Calculated properties

According to DFT-r2SCAN, Ca2CuAu7 (P-4m2) has a colour CIELAB (L*) of 77, a colour CIELAB (a*) of 2, a colour CIELAB (b*) of 7 and a colour CIELAB (C*) of 8.

At the DFT-r2SCAN level, GaZn2SrSi (No. 107) shows a colour CIELAB (L*) of 75, a colour CIELAB (a*) of 1, a colour CIELAB (b*) of -4 and a colour CIELAB (C*) of 4.

According to DFT-r2SCAN, PdNi2As (No. 63) has a colour CIELAB (L*) of 77, a colour CIELAB (a*) of 2, a colour CIELAB (b*) of 6 and a colour CIELAB (C*) of 6.

According to DFT-r2SCAN, SrMgAg4Sn2 (R-3m) has a colour CIELAB (L*) of 80, a colour CIELAB (a*) of 1, a colour CIELAB (b*) of 0.00 and a colour CIELAB (C*) of 1.

According to DFT-r2SCAN, CePdAl (P-62m) has a colour CIELAB (L*) of 79, a colour CIELAB (a*) of -1, a colour CIELAB (b*) of 10 and a colour CIELAB (C*) of 10.

At the DFT-r2SCAN level, TaPd5As (P4/mmm) shows a colour CIELAB (L*) of 80, a colour CIELAB (a*) of 3, a colour CIELAB (b*) of 1 and a colour CIELAB (C*) of 3.

At the r²SCAN+rVV10 level, Bi3Ni (No. 204) shows a colour CIELAB (L*) of 83, a colour CIELAB (a*) of 0.00, a colour CIELAB (b*) of 4 and a colour CIELAB (C*) of 4.

According to DFT-r2SCAN, GaZn2 (No. 62) has a colour CIELAB (L*) of 89, a colour CIELAB (a*) of -1, a colour CIELAB (b*) of -3 and a colour CIELAB (C*) of 3.

At the DFT-r2SCAN level, SrCoSi2 (Cmcm) shows a colour CIELAB (L*) of 67, a colour CIELAB (a*) of 5, a colour CIELAB (b*) of 3 and a colour CIELAB (C*) of 6.

According to DFT-r2SCAN, InNiEr (No. 189) has a colour CIELAB (L*) of 78, a colour CIELAB (a*) of -5, a colour CIELAB (b*) of 3 and a colour CIELAB (C*) of 6.

According to DFT-r2SCAN, Zn3CaBa3 (No. 63) has a colour CIELAB (L*) of 83, a colour CIELAB (a*) of 0.00, a colour CIELAB (b*) of 5 and a colour CIELAB (C*) of 5.

At the DFT-r2SCAN level, Zn4Cu15Ge (No. 123) shows a colour CIELAB (L*) of 88, a colour CIELAB (a*) of 2, a colour CIELAB (b*) of 17 and a colour CIELAB (C*) of 18.

According to DFT-r2SCAN, Cu3RhBa2Sb4 (No. 115) has a colour CIELAB (L*) of 70, a colour CIELAB (a*) of 4, a colour CIELAB (b*) of -1 and a colour CIELAB (C*) of 4.

According to DFT-r2SCAN, RuNaO2 (No. 12) has a colour CIELAB (L*) of 44, a colour CIELAB (a*) of 7, a colour CIELAB (b*) of -14 and a colour CIELAB (C*) of 15.

According to DFT-r2SCAN, Sn2Pd2Sr (No. 11) has a colour CIELAB (L*) of 85, a colour CIELAB (a*) of -3, a colour CIELAB (b*) of 18 and a colour CIELAB (C*) of 18.

At the DFT-r2SCAN level, Ca2Mg3Pd (R-3m) shows a colour CIELAB (L*) of 90, a colour CIELAB (a*) of -4, a colour CIELAB (b*) of 14 and a colour CIELAB (C*) of 14.

According to DFT-r2SCAN, AlZn5Ca6 (No. 65) has a colour CIELAB (L*) of 78, a colour CIELAB (a*) of -5, a colour CIELAB (b*) of -5 and a colour CIELAB (C*) of 7.

According to DFT-r2SCAN, Pt2Pd6Mo (No. 12) has a colour CIELAB (L*) of 89, a colour CIELAB (a*) of 0.00, a colour CIELAB (b*) of 1 and a colour CIELAB (C*) of 1.

At the DFT-r2SCAN level, Pd7O8 (No. 200) shows a colour CIELAB (L*) of 75, a colour CIELAB (a*) of -1, a colour CIELAB (b*) of 8 and a colour CIELAB (C*) of 8.

At the DFT-r2SCAN level, Al4ZnBa2Ge3 (No. 115) shows a colour CIELAB (L*) of 80, a colour CIELAB (a*) of -1, a colour CIELAB (b*) of 2 and a colour CIELAB (C*) of 2.

According to r²SCAN+rVV10, YBaSe2 (No. 166) has a colour CIELAB (L*) of 26, a colour CIELAB (a*) of 13, a colour CIELAB (b*) of -19 and a colour CIELAB (C*) of 23.

According to DFT-r2SCAN, Cu4PdSc5 (No. 123) has a colour CIELAB (L*) of 69, a colour CIELAB (a*) of 6, a colour CIELAB (b*) of 16 and a colour CIELAB (C*) of 17.

According to DFT-r2SCAN, Hg2Y (No. 191) has a colour CIELAB (L*) of 76, a colour CIELAB (a*) of 3, a colour CIELAB (b*) of 6 and a colour CIELAB (C*) of 6.

At the DFT-r2SCAN level, Sr2RhGe2 (C2/m) shows a colour CIELAB (L*) of 72, a colour CIELAB (a*) of -1, a colour CIELAB (b*) of 5 and a colour CIELAB (C*) of 5.

At the DFT-r2SCAN level, Pd2Mg2La (No. 139) shows a colour CIELAB (L*) of 79, a colour CIELAB (a*) of 10, a colour CIELAB (b*) of 9 and a colour CIELAB (C*) of 14.

At the DFT-r2SCAN level, Sn6Mg5 (No. 71) shows a colour CIELAB (L*) of 93, a colour CIELAB (a*) of -3, a colour CIELAB (b*) of 30 and a colour CIELAB (C*) of 30.

According to DFT-r2SCAN, MoVC (No. 156) has a colour CIELAB (L*) of 78, a colour CIELAB (a*) of -1, a colour CIELAB (b*) of -2 and a colour CIELAB (C*) of 3.

According to DFT-r2SCAN, Mg2YS3 (No. 164) has a colour CIELAB (L*) of 41, a colour CIELAB (a*) of 13, a colour CIELAB (b*) of -7 and a colour CIELAB (C*) of 15.

At the DFT-r2SCAN level, Cu6YO8Br (No. 225) shows a colour CIELAB (L*) of 58, a colour CIELAB (a*) of 0.00, a colour CIELAB (b*) of -1 and a colour CIELAB (C*) of 1.

At the DFT-r2SCAN level, Zr2HfN3 (No. 164) shows a colour CIELAB (L*) of 97, a colour CIELAB (a*) of -2, a colour CIELAB (b*) of 8 and a colour CIELAB (C*) of 8.

At the DFT-r2SCAN level, HfPd8Sn2 (C2/m) shows a colour CIELAB (L*) of 78, a colour CIELAB (a*) of -1, a colour CIELAB (b*) of 0.00 and a colour CIELAB (C*) of 1.

According to DFT-r2SCAN, Zn6PtRh (No. 69) has a colour CIELAB (L*) of 84, a colour CIELAB (a*) of 2, a colour CIELAB (b*) of 6 and a colour CIELAB (C*) of 6.